compound & space group & case & method & remark & result \\
\hline
amorphous HfO2 with 6.7 OH/nm² & - & reaction O-H* + HfCl4 → O-HfCl3* + HCl at a full inhibitor layer of ethanethiol (bound by EtSH + OH* → C2H5S* + H2O; 3.3 per nm²), less one molecule per cell,, supercell area 1.19 nm², p_gas = 10 Pa & transition-state theory on r2SCAN+rVV10 & not checked against measurements; one patch of a glass that a learned potential made; with estimated vibrations & log10 of the net rate per site in s⁻¹, ignoring competing reactions (150 °C) -6.0; log10 of the net rate per site in s⁻¹, ignoring competing reactions (250 °C) -2.4; log10 of the net rate per site in s⁻¹, ignoring competing reactions (350 °C) 0.1 \\
water-solvated SiH(GeH3)2-GeH3 & - & reactant, before attack at the bond written as a dash & B3LYP-D4/C-PCM & - & Si-Ge distance (bond to the leaving group) 2.390 Å \\
bond scission of adsorbed CH3CH2CH2C that gives CH3CH2CHC* and H* on rhodium (111) & - & - & rev-vdW-DF2 & - & C-H distance in the transition state (breaking bond) 1.59 Å; magnitude of the transition state's imaginary frequency (rigid slab) 831 cm-1; net Bader charge on the adsorbate in the transition state -0.20 e; zero-point correction to the forward barrier -0.14 eV \\
Mg+Zr co-substituted AlN in the zinc blende structure (cation site fractions: Mg 16.7%, Zr 16.7%) & - & zero external stress, random alloy modelled by one Al32Mg8Zr8N48 SQS & DFT (PBEsol) & not checked against measurements & lattice constant a 4.528 Å \\
C & Fd-3m & decohesion between adjacent (110) planes, cleaved with a step, in-plane cell dimensions 2.52 × 7.12 Å & HSE06 on r2SCAN geometries & not checked against measurements & relaxed work of separation (both faces together, for the lowest structure found in r2SCAN) 10.86 J/m² \\
adsorbed IrF3 on Ir(111) & - & - & r2SCAN+rVV10//rev-vdW-DF2 & the same calculation in rev-vdW-DF2 missed its lab check on binding energies & harmonic free energy of adsorption at 10 Pa (200 °C) -3.12 eV; harmonic free energy of adsorption at 10 Pa (300 °C) -2.83 eV; harmonic free energy of adsorption at 10 Pa (400 °C) -2.54 eV \\
SiHF2_ad → SiHF_ad + F_ad on IrSi (011) (Si-terminated, axes b < a < c) & - & - & optB88-vdW//rev-vdW-DF2 & not checked against measurements & reaction energy (each species adsorbed separately) -0.26 eV \\
bare germanium (001) wafer surface, 2×1 reconstructed & - & reaction GeCl4(g) → GeCl3* + Cl* (dissociative adsorption; the two halves go to facing atoms of two dimer rows) at whichever two nearby dimer atoms give the lowest path (bare Ge and bare Ge), slab model with a 2.56 nm² lateral cell & RPBE//r2SCAN+rVV10 & not checked against measurements & adsorption energy before reaction (negative if bound) 0.29 eV; reaction energy (from the separated reactants to the product) -1.04 eV; reaction energy (from the separated reactants to the product, at the best site found) -1.39 eV \\
Ni2Si & Pnma & O_i, P_H2O = P_H2 = 1 bar, solid solution only, compounds not considered & r2SCAN meta-GGA & not checked against measurements & log10 of the solubility in O atoms per host atom (100 °C) -34.3; log10 of the solubility in O atoms per host atom (400 °C) -20.0; log10 of the solubility in O atoms per host atom (800 °C) -13.2 \\
Si2N2O & Cmc2_1 & P_Si-H_i pair, charge +1, spin 1/2, about C1 symmetry, nucleus: O with 1 P at 1.55 Å and 1 Si at 1.68 Å, 2.4 Å from the atom with the most spin & r2SCAN on HSE06 geometries & this charge is never the stable one & quadrupole coupling eQVzz/h of ¹⁷O -7.51 MHz; net spin on the atom (in its Voronoi cell) 0.025 electrons \\
amorphous phosphosilicate with a 1:8 phosphorus-to-silicon atom ratio (represented by Si32P4O74) & - & reaction Si-O + HF → Si-F + H-O of one molecule with one Si-O bond, typical-bond average, N = 3 & r2SCAN+rVV10 & this method missed its lab check on reaction energies; the glass is a bond-switching model & reaction energy (from the free gas and the empty glass, negative if favourable) -0.05 eV \\
surface decomposition of AlH(CH3)2* to Al(CH3)2* + H* on the Al termination of Al3Ta(110) & - & - & harmonic transition-state theory on rev-vdW-DF2 & this method missed its lab check on barriers & log10 of the forward rate constant in s⁻¹ (200 °C) 7.3; log10 of the forward rate constant in s⁻¹ (300 °C) 8.5; log10 of the forward rate constant in s⁻¹ (400 °C) 9.4; log10 of the reaction probability per collision from the gas (300 °C) 0.0 \\
the aqueous cleavage of the Si-B bond of Si(OH)3-BH3⁻ (a cluster model of boron-doped silicon) by water & - & 3 further explicit waters, in pure water, direct path with no adduct & LC-ωPBE-D3(BJ)/SMD//B3LYP-D4 & this method missed its lab check & Gibbs energy of the product complex relative to the separated reactants (25 °C) -81.2 kJ/mol \\
isolated neutral Ge–Zr atom pair & - & pair energy minus the sum of the isolated-atom energies, lowest state found & scalar-relativistic LDA & not checked against measurements & interaction energy (2.2 Å apart) -3.642 eV \\
overlayer of Ta atoms on ε-TaN(10-11) (N termination) & - & slab area 1.12 × 10⁻¹⁴ cm² per cell & RPBE//rev-vdW-DF2 & not checked against measurements; lies above a mixture of thinner and denser layers in rev-vdW-DF2 & mean formation energy per adsorbate (3.6 per nm², against Ta(s)) 0.99 eV; mean formation energy per adsorbate (5.4 per nm², against Ta(s)) 0.90 eV; mean formation energy per adsorbate (7.1 per nm², against Ta(s)) 0.83 eV; mean formation energy per adsorbate (8.9 per nm², against Ta(s)) 0.74 eV; mean formation energy per adsorbate (10.7 per nm², against Ta(s)) 0.64 eV; mean formation energy per adsorbate (12.5 per nm², against Ta(s)) 0.59 eV \\
the Si vacancy on Sc/Si-terminated CrB-type ScSi(001) & - & ideal cut & RPBE + transition-state theory with r2SCAN vibrations & the same calculation in r2SCAN missed its lab check on pure metals' adatoms & log10 of the defect's own diffusion coefficient in cm²/s at 300 °C (along [100]) -13.0; log10 of the surface mass-transport diffusivity δD in cm³/s at 100 °C (along [100], stoichiometric crystal) -37.8; log10 of the surface mass-transport diffusivity δD in cm³/s at 300 °C (along [100], stoichiometric crystal) -28.0; log10 of the surface mass-transport diffusivity δD in cm³/s at 400 °C (along [100], stoichiometric crystal) -25.3 \\
WN/o-Hf0.5Zr0.5O2/WN stack in short circuit ((001)-oriented Pca2_1 film, W-terminated (0001) electrodes) & - & idealized single-domain stack with sharp interfaces, ordered alloy film of 8 cation planes, its in-plane lattice imposed on WN (NiAs prototype), polarization taken as the change from cubic fluorite & r2SCAN+rVV10 & not checked against measurements & mean out-of-plane polar cation-anion offset in the bulk 0.29 Å \\
amorphous ternary oxide containing gallium and zinc in a mole ratio of 5 to 1 & - & Ga atom (bonded to 5 O; 2.67 Å from the defect) at interstitial H (charge +1; as a hydroxyl; nearest metals Ga at 2.3 Å, Ga at 2.4 Å, Zn at 2.4 Å, Ga at 2.7 Å and Ga at 2.8 Å) & r2SCAN meta-GGA & such values missed their lab check; a learned potential made the glass & quadrupole coupling C_Q of ⁷¹Ga -16.8 MHz; field-gradient asymmetry η 0.72 \\
aqueous conversion of [La(H2PO4)(H2O)8]²⁺ (capped square antiprismatic, singlet, ligand bound by 1 phosphoryl O, protonated at phosphoryl O ×2) to [La(H2PO4)(H2O)7]²⁺ (dodecahedral, singlet, ligand bound by 1 phosphoryl O, protonated at phosphoryl O ×2) & - & balanced by liquid water; ligand, in any protonation state: phosphate & ωB97M-V/SMD//B3LYP-D4 with 12 explicit outer waters and a learned potential's vibrations & not checked against measurements; unsure by about 10 kJ/mol & standard Gibbs energy change at 25 °C 6.0 kJ/mol \\
ferroelectric LiTaO3 & R3c & interstitial W & r2SCAN meta-GGA & the spin is unsure; a lower state may be missing; the guest may have taken a host atom's site & unpaired electrons (charge +6) 0.0; unpaired electrons (charge +5) 1; unpaired electrons (charge +4) 2; unpaired electrons (charge +3) 3; unpaired electrons (charge +2) 2; local moment on the W atom (charge +5, in its PAW sphere) 0.80 μB \\
reaction TiI4(g) + 3/5 [AlI3]2(g) + 7/2 H2(g) → TiAl(s) + 1/5 AlI3(g) + 7 HI(g) & - & - & ωB97M-V with measured sublimation enthalpies and rev-vdW-DF2's formation energy of the solid & this method missed its lab check & reaction enthalpy at 298 K 5.66 eV \\
P-doped 2H-MoSe2 (P63/mmc, 6.25% of Se sites substituted, 2.0×10²¹ cm⁻³) & - & bulk layered crystal, periodic array of neutral dopants, at the undoped r2SCAN+rVV10 lattice, site symmetry 3m & r2SCAN+rVV10 & not checked against measurements & mean nearest-neighbor distance of P 2.396 Å; displacement of P from the lattice site 0.10 Å; mean nearest-neighbor distance of the replaced atom in the undoped host 2.530 Å \\
interstitial H in amorphous In-Zn oxide (In:Zn = 1:1) & - & charge -1, with H bonded to In at 1.84 Å, Zn at 1.93 Å, and 2.42 Å from the nearest O & r2SCAN meta-GGA & a learned potential made the glass; this method's wavenumbers just missed their lab check & highest harmonic wavenumber of H 1460 cm-1; Bader charge of H -0.44 e \\
wurtzite ZnO & - & O_i, charge +1, spin 1/2, about C1 symmetry, nucleus: O with 4 Zn at 1.93 to 1.99 Å, 2.7 Å from the atom with the most spin & HSE06 hybrid DFT & - & net p spin on the atom (in its PAW sphere) 0.013 electrons \\